Computed values

DFT-PBE run on ScGaO3 (space group R-3) finished: density = 4.902 g/cm³, mean distance to the nearest neighbour = 1.991 Å, lattice constant a = 5.220 Å, lattice constant c = 14.01 Å, mean distance from Ga to its 6 nearest neighbours = 2.043 Å
DFT-PBEsol run on SiGe5N8 (space group I-4) finished: density = 5.434 g/cm³, mean distance to the nearest neighbour = 1.806 Å, lattice constant a = 6.770 Å, lattice constant c = 6.711 Å, mean distance from Ge to its 4 nearest neighbours = 1.845 Å, mean distance from Si to its 4 nearest neighbours = 1.756 Å
DFT-PBEsol run on LiSc (space group #12) finished: density = 2.079 g/cm³, mean distance to the nearest neighbour = 2.859 Å, lattice constant a = 10.57 Å, lattice constant b = 3.200 Å, lattice constant c = 5.217 Å, β of the conventional cell = 110.1 °
DFT-PBE run on KScHf2O6 (space group #25) finished: density = 6.165 g/cm³, lattice constant a = 3.650 Å, lattice constant c = 5.013 Å, mean distance from Hf to its 5 nearest neighbours = 2.022 Å
DFT-PBEsol run on ScAl3N4 (space group #221) finished: density = 4.113 g/cm³, mean distance to the nearest neighbour = 2.094 Å, lattice constant a = 4.188 Å, mean distance from Sc to its 6 nearest neighbours = 2.094 Å, mean distance from Al to its 6 nearest neighbours = 2.094 Å
DFT-PBEsol run on In3GaAs2P2 (space group #38) finished: density = 5.126 g/cm³, mean distance to the nearest neighbour = 2.495 Å, lattice constant a = 4.157 Å, lattice constant b = 8.293 Å, lattice constant c = 11.76 Å, mean distance from P to its 4 nearest neighbours = 2.516 Å
r2SCAN+D3(BJ) run on Hf4TiSnS12 (space group #2) finished: density = 5.328 g/cm³, mean distance to the nearest neighbour = 2.502 Å, lattice constant a = 6.878 Å, lattice constant b = 6.879 Å, lattice constant c = 9.506 Å, mean distance from Sn to its 6 nearest neighbours = 2.557 Å
DFT-PBE run on KNa (space group #221) finished: density = 0.961 g/cm³, mean distance to the nearest neighbour = 4.116 Å, mean distance from Na to its 8 nearest neighbours = 4.116 Å, mean distance from K to its 8 nearest neighbours = 4.116 Å
DFT-PBEsol run on InAlO3 (space group Cm) finished: density = 5.534 g/cm³, mean distance to the nearest neighbour = 1.901 Å, lattice constant a = 12.01 Å, lattice constant b = 3.099 Å, lattice constant c = 6.395 Å, β of the conventional cell = 106.8 °
PBE+D3(BJ) run on Sb8TeSe4S7 (space group #6) finished: density = 5.413 g/cm³, mean distance to the nearest neighbour = 2.598 Å, lattice constant a = 11.06 Å, lattice constant b = 3.916 Å, lattice constant c = 11.63 Å, β of the conventional cell = 90.08 °
DFT (r2SCAN) run on Zn3CdSe2STe (space group #25) finished: density = 5.255 g/cm³, mean distance to the nearest neighbour = 2.439 Å, lattice constant a = 4.124 Å, lattice constant b = 8.205 Å, lattice constant c = 5.848 Å, mean distance from Cd to its 4 nearest neighbours = 2.607 Å
DFT-PBE run on Al2B4P5N (space group #8) finished: density = 2.843 g/cm³, mean distance to the nearest neighbour = 1.874 Å, lattice constant a = 5.772 Å, lattice constant b = 9.848 Å, lattice constant c = 5.469 Å, β of the conventional cell = 90.53 °
DFT-PBEsol run on Cd4HgSTe4 (space group #44) finished: density = 6.142 g/cm³, mean distance to the nearest neighbour = 2.699 Å, lattice constant a = 4.516 Å, lattice constant b = 22.59 Å, lattice constant c = 6.322 Å, mean distance from Hg to its 4 nearest neighbours = 2.726 Å
DFT-PBEsol run on Pt6Si2Ge (space group #174) finished: density = 16.39 g/cm³, mean distance to the nearest neighbour = 2.461 Å, lattice constant a = 6.543 Å, lattice constant c = 3.551 Å, mean distance from Ge to its 9 nearest neighbours = 2.654 Å, mean distance from Si to its 9 nearest neighbours = 2.533 Å
DFT (LDA) run on TiW3Fe8 (space group #156) finished: density = 12.66 g/cm³, mean distance to the nearest neighbour = 2.392 Å, lattice constant a = 4.603 Å, lattice constant c = 7.478 Å, mean distance from W to its 16 nearest neighbours = 2.721 Å
DFT-PBEsol run on TiSnSi2O8 (space group P3) finished: density = 2.508 g/cm³, mean distance to the nearest neighbour = 1.708 Å, lattice constant a = 5.332 Å, lattice constant c = 9.433 Å, mean distance from Ti to its 4 nearest neighbours = 1.806 Å, mean distance from Sn to its 4 nearest neighbours = 1.927 Å